Computed values

formula	theory	remark	enthalpy of reaction at 298 K [eV]
the reaction Mo((CH3)3CN)2Cl2(g) + 3/4 (CH3)2NNH2(g) → Mo(s) + 5/2 CH3C(CH3)NH(g) + 3/4 CH3NCH2(g) + 1/4 CH3CN(g) + 2 HCl(g)	ωB97M-V with measured sublimation enthalpies	this method missed its lab check	1.18
RuO₄(g) + 4 HCOOH(g) → Ru(s) + 4 CO₂(g) + 4 H₂O(g)	CCSD(T) with measured sublimation enthalpies	-	-8.52